First-principles data

According to r²SCAN, ZnGa5O8 (F-43m) has a volumetric mass density of 6.06 g/cm^3, an E_hull (compound itself excluded from the hull) of 103 meV per atom, a cohesive energy per atom of 4.64 eV atom⁻¹ and a total density of states (TDOS) at E_F of 0.08 per eV per atom.

At the r2SCAN+U+rVV10 level, ZnFeSi2O6 (C2/c, #15) shows a rigidity modulus of 53 GPa and a modulus of elasticity of 136 GPa.